Calculated properties

| compound | symmetry | method | result |
|---|---|---|---|
| CuSrBaGe2Si | #69 | r²SCAN | ε_2^inter(3 eV) 11; ε_2^inter(5 eV) 7.3 |
| Mg6LaSr | #38 | r²SCAN | DOS at E_F 0.91 per eV per atom |